First-principles data

Compound	System	Functional	Remark	Thermochemical threshold at 0 K [eV]
SiF₂⁺ + OH + 2e⁻ channel in electron ionization of gas-phase SiF₂(OH)	-	PBE0-D3(BJ)//ωB97X-D3(BJ)	not checked against measurements	14.06
Cl⁻ production by DEA to gas-phase InCl₂(OH₂) with InCl(OH₂) as the neutral fragment	-	CCSD(T)//ωB97X-D3(BJ)	not checked against measurements	-1.49
gas-phase dissociative ionization e⁻ + HfCl(OMe)2 → HfCl(OMe) + OCH3⁺ (rearranged) + 2 e⁻	-	r2SCAN-D4//ωB97X-D3(BJ)	not checked against measurements; the spin-orbit correction may lower a closed shell slightly too much	12.61
the gas-phase dissociative ionization e⁻ + MoOCl(OiPr) → MoCl(OiPr) + O⁺ + 2 e⁻	-	PBE0-D3(BJ)//ωB97X-D3(BJ)	not checked against measurements	20.35
gas-phase dissociative attachment (e + TaF₅(AsH₃) → F + TaF₄(AsH₃)⁻, anion made up of weakly associated fragments)	-	PBE0-D3(BJ)//ωB97X-D3(BJ)	not checked against measurements	4.43
Br⁻ production by DEA to gas-phase MoClBr₄ with MoClBr₃ as the neutral fragment	-	B2GP-PLYP-D3(BJ)//ωB97X-D3(BJ)	not checked against measurements	-1.71
gas-phase DEA reaction e⁻ + OsO → Os⁻ + O	-	B2GP-PLYP-D3(BJ)//ωB97X-D3(BJ)	not checked against measurements; a ground state's spin is unsure; lacks the spin-orbit correction	4.28
the gas-phase dissociative ionization e⁻ + SiHMe3 → SiHMe2 + CH3⁺ + 2 e⁻	-	PBE0-D3(BJ)//ωB97X-D3(BJ)	not checked against measurements	13.73
gas-phase dissociative electron attachment e⁻ + NiH(dmap) → NiH⁻ + dmap	dmap: 1-dimethylamino-2-propoxo	PBE0-D3(BJ)//ωB97X-D3(BJ)	not checked against measurements; a ground state's spin is unsure	3.07
dissociative electron ionisation of an isolated SbO molecule (products: Sb, O⁺, 2 e⁻)	-	CCSD(T)//ωB97X-D3(BJ)	not checked against measurements	17.65
the gas-phase dissociative ionization e⁻ + MoOCl(OiPr) → MoO(OiPr) + Cl⁺ + 2 e⁻	-	B2GP-PLYP-D3(BJ)//ωB97X-D3(BJ)	not checked against measurements	17.27
gas-phase dissociative ionization e⁻ + SbCl2(OEt) → SbCl(OEt) + Cl⁺ + 2 e⁻	-	B2GP-PLYP-D3(BJ)//ωB97X-D3(BJ)	not checked against measurements	16.42
polar dissociation of an isolated RhClBr molecule to RhCl⁺ and Br⁻ by electron impact	-	CCSD(T)//ωB97X-D3(BJ)	not checked against measurements	8.33
the gas-phase dissociative ionization e⁻ + SiMe(SiH3) → Si(SiH3) + CH3⁺ + 2 e⁻	-	ωB97M-V//ωB97X-D3(BJ)	not checked against measurements	12.86
e + SiH₂(C2H3) → SiH₂⁻ + C₂H₃ (dissociative attachment, gas phase)	-	CCSD(T)//ωB97X-D3(BJ)	not checked against measurements	2.09
dissociative electron capture by gaseous WO₂F to give WOF⁻ and atomic oxygen	-	PBE0-D3(BJ)//ωB97X-D3(BJ)	not checked against measurements; a ground state's spin is unsure	5.36
gas-phase dissociative electron attachment e⁻ + WOF4(NHMe2) → WOF4⁻ + HNMe2	-	B2GP-PLYP-D3(BJ)//ωB97X-D3(BJ)	not checked against measurements	-0.97
P(NH₂)₂⁺ + NH₂ + 2e⁻ channel in electron ionization of gas-phase P(NH₂)₃	-	CCSD(T)//ωB97X-D3(BJ)	not checked against measurements	9.53
electron-induced loss of a singly charged iodine cation from gas-phase RhI(CO)₃ leaving neutral Rh(CO)₃ and 2 free electrons	-	PBE0-D3(BJ)//ωB97X-D3(BJ)	not checked against measurements; includes a large, rough spin-orbit shift	13.09
gas-phase OH⁺ formation via e⁻ + Rh(OH)₂ → Rh(OH) + OH⁺ + 2e⁻	-	B2GP-PLYP-D3(BJ)//ωB97X-D3(BJ)	not checked against measurements	16.23
electron-induced loss of a singly charged oxygen cation from gas-phase VO(OH)₂ leaving neutral V(OH)₂ and 2 free electrons	-	r2SCAN-D4//ωB97X-D3(BJ)	not checked against measurements	20.16
O⁻ production by DEA to gas-phase SeO₂Br with SeOBr as the neutral fragment	-	CCSD(T)//ωB97X-D3(BJ)	not checked against measurements	1.11
gas-phase dissociative electron attachment e⁻ + Pd(acac) → Pd + acac⁻	acac: acetylacetonato	ωB97M-V//ωB97X-D3(BJ)	not checked against measurements	-0.33
gas-phase ion-pair formation e⁻ + SiH2(tBu) → SiH2⁻ + tBu⁺ + e⁻	-	CCSD(T)//ωB97X-D3(BJ)	not checked against measurements	8.10